Calculated properties

When CuTe(001) on AgGaS2(110) is calculated with r2SCAN+rVV10 (remark: this method failed a lab check: work of separation), the ideal work of separation is 0.24 J m⁻². When Pb(001) on HfO2(−111) (baddeleyite structure) is calculated with r2SCAN+rVV10 (remark: this method failed a lab check: a work of adhesion's change between two substrates), the ideal work of separation is 0.45 J m⁻², the interfacial work of adhesion (bounded above by 2γ of the metal) is 0.45 J m⁻² and the angle of contact is 92 degrees.